At the r2SCAN+U+rVV10 level, Co3MnO8 (R-3m) shows an E_form of -1.04 eV/atom.
According to r²SCAN, B3 AlP has an E_form of -0.75 eV/atom. When it is measured, the formation enthalpy is -166.6 kJ/mol (sphalerite).
According to r²SCAN, SnNb2C MAX phase has an E_form of -0.49 eV/atom.
At the r²SCAN level, delafossite CuEuO2 shows an E_form of -2.17 eV/atom.